Computed values

With MACE-MPA-0 (machine-learned potential), we obtain for Ba<sub>2</sub>SrS<sub>3</sub> (P-3m1) a Hill shear modulus of 27.11 GPa, a Young's modulus E in the Hill approximation of 67.50 GPa, an elastic constant C<sub>11</sub> of 78.01 GPa, an elastic constant C<sub>12</sub> of 24.91 GPa, an elastic constant C<sub>13</sub> of 29.36 GPa and an elastic constant C<sub>33</sub> of 73.81 GPa.
With PET-OMat-S (machine-learned potential), we obtain for MgAg<sub>2</sub>SiSe<sub>4</sub> (I-4) a Hill shear modulus of 15.85 GPa, a Young's modulus E in the Hill approximation of 42.83 GPa, an elastic constant C<sub>11</sub> of 63.19 GPa, an elastic constant C<sub>12</sub> of 41.06 GPa, an elastic constant C<sub>13</sub> of 40.71 GPa and an elastic constant C<sub>33</sub> of 59.66 GPa.